Computed values

La4PtO5 (P-3m1, #164) was studied in DFT-PBE, where its net magnetization equals 0.00 μ_B/atom.
CsAg3S2 (R-3m, #166) was studied in HSEsol, where its net magnetization equals 0.00 μ_B/atom.
Within DFT-r2SCAN, LiFeTeBr (P4/nmm) is found to have a net magnetization of 0.00 μ_B/atom.
Within DFT-r2SCAN, Ta4NbAs2P3 (P63/mmc, #194) is found to have a net magnetization of 0.00 μ_B/atom.
CsBaSb (P4/nmm, #129) was studied in DFT-r2SCAN, where its net magnetization equals 0.00 μ_B/atom.
NaTaS2 (P-6m2, #187) was studied in DFT-r2SCAN, where its net magnetization equals 0.00 μ_B/atom.
Within r2SCAN+rVV10, silicon dichloride (Pnma, #62) is found to have a net magnetization of 0.00 μ_B/atom.
BaTiO3 (C2221) was studied in r2SCAN+rVV10, where its net magnetization equals 0.00 μ_B/atom.
Within DFT-PBE, FeCoPt2 (P4/mmm, #123) is found to have a net magnetization of 1.40 μ_B/atom.
Within DFT-r2SCAN, YAu2Ga3 (P6/mmm, #191) is found to have a net magnetization of 0.00 μ_B/atom.
LuHCl (R-3m, #166) was studied in vdW-DF3-opt2, where its net magnetization equals 0.00 μ_B/atom.
Within vdW-DF3-opt2, LiDyS2 (P63/mmc, #194) (remark: 4f moments left out) is found to have a net magnetization of 0.00 μ_B/atom.
Within DFT-r2SCAN, Tl2S (P-3m1) is found to have a net magnetization of 0.00 μ_B/atom.
Within r2SCAN+rVV10, K3InBr4 (I4/mmm) is found to have a net magnetization of 0.00 μ_B/atom.
Within DFT (LDA), YbMgO2 (R-3m) is found to have a net magnetization of 0.00 μ_B/atom.
Within DFT-r2SCAN, Ca2Pt2SnSi (P21, #4) is found to have a net magnetization of 0.00 μ_B/atom.